First-principles data

Zn5S3Te2 (C2), +3% uniaxial strain along [010], other dimensions held; DSH; computed Eg^dir: 2.702 eV
BAl₄As₄Sb (I4̄m2); DFT-LDA; computed Eg^dir: 0.463 eV
scheelite-type BaMoO₄ (I4₁/a); optB86b-vdW; computed Eg^dir: 4.089 eV [lab value: optical gap 4.47 eV (scheelite, powder, ball-milled 30 min at 850 rpm, crystallite size 27 nm, UV-Vis absorption)]
Ca2SeF2 (I4/mmm); DD-PBE0; computed Eg^dir: 4.833 eV
RbKMgH₄ (I4mm); DFT (PBEsol); computed Eg^dir: 3.546 eV
K₂Na₂TiTe₄ (C222), (100) biaxial strain, ε∥ = +2%, ε⊥ = 0; hybrid DFT (HSE06); computed Eg^dir: 2.276 eV; E_strained − E_unstrained: 1.558 meV per atom; mean in-plane normal stress in the tension-positive convention: 0.288 GPa
In₃Al₂AsSb₄ (R3m), biaxial ε∥ = -1.5%, (0001) plane; B1WC; computed Eg^dir: 0.395 eV
YMg₂SbO₆ (R3), keeping the YCd₂SbO₆ lattice; hybrid DFT (HSE06); computed Eg^dir: 4.545 eV
Hf₅S₃Se₅Te₂ (P3m1), biaxial ε∥ = +4.5%, (0001) plane; rVV10 (remark: doubtful: the gap is so narrow that the bands may be crossed or inverted); computed Eg^dir: 0.323 eV
AuCuIn₂Te₄ (I4̄2m), keeping the AgCuIn₂Te₄ lattice; hybrid DFT (HSE06); computed Eg^dir: 0.396 eV
Mg2SnSiAs4 (I-4); DFT-LDA; computed Eg^dir: 1.078 eV
Na₃MoO₃F₃ (R3), (0001) biaxial strain, ε∥ = -4.5%, ε⊥ = 0; DFT (PBEsol); computed Eg^dir: 4.318 eV